Calculated properties

PBEsol ΔSCF on r²SCAN+rVV10 geometries predicts that a Ga atom (in CH5GaN; bonded to N and C, and to 2 N of the surface) of the adsorbed product of the step N-GaMe2* + NH3 → N-GaMe(NH2)* + CH4 (earlier: GaMe3 binds at N-H and loses Me as CH4) on GaN(10-10) with one NH2 on each surface Ga atom and one H on each surface N atom (coverage 1.01 per nm²) (remark: its lab check passed, but had no case like this; its calibration, in a metal, may not carry over; the product may have lower forms) has a Ga 2p3/2 core-level binding energy (CLBE, from the surface's pre-adsorption vacuum level, aligned to one measured peak) of 1120.93 eV. HSE06 ΔSCF on r²SCAN+rVV10 geometries predicts that a Ga atom (bonded to 3 C, and to As of the surface) of intact adsorbed GaMe3 on bare GaAs (110) substrate (coverage 0.74 per nm²) (remark: its lab check passed, but had no case like this; its calibration, in a metal, may not carry over; at best metastable, as a reacted form is lower) has a Ga 2p3/2 core-level binding energy (CLBE, from the surface's pre-adsorption vacuum level, aligned to one measured peak) of 1120.99 eV. HSE06 ΔSCF on r²SCAN+rVV10 geometries predicts that a Ga atom (in C4H10Ga; bonded to 2 C, and to 2 O of the surface) of the adsorbed product of the step O-H* + GaEt3 → O-GaEt2* + C2H6 on hydroxylated rutile SnO2(110), with 4.7 terminal OH and 4.7 bridging OH per nm² (coverage 0.78 per nm²) (remark: its lab check passed, but had no case like this; its calibration, in a metal, may not carry over; the product may have lower forms) has a Ga 2p3/2 core-level binding energy (CLBE, from the surface's pre-adsorption vacuum level, aligned to one measured peak) of 1122.12 eV. r²SCAN ΔSCF on r²SCAN+rVV10 geometries predicts that a surface Ga atom (bonded to 2 As, and to 2 F of the adsorbate; 0.2 Å below the adsorbate-free surface's top heavy atom) beside reacted ClF3 (split into Cl (on As and In), F (on Ga), F (on In) and F (on Ga and In)) on bare In0.5Ga0.5As(110) (coverage 0.69 per nm²) (remark: its lab check passed, but had no case like this; the alloy is an ordered stand-in; its calibration, in a metal, may not carry over; other products may be lower) has a Ga 2p3/2 core-level binding energy (CLBE, from the surface's pre-adsorption vacuum level, aligned to one measured peak) of 1121.84 eV.